DFT results

O vacancy complexed with NH near the o-Hf0.5Zr0.5O2(100)/a-SiO2 heterointerface, 0.3 Å into the orthorhombic Hf0.5Zr0.5O2 from interface 1 by HISS (remark: one site in one model; the passivant doesn't stay bonded at the defect; includes a wider rearrangement of the stack; its depth differs with its charge; the same calculation in HSE06 missed its lab check) → transition level above valence band of orthorhombic Hf0.5Zr0.5O2 (+6/+5) 0.75 eV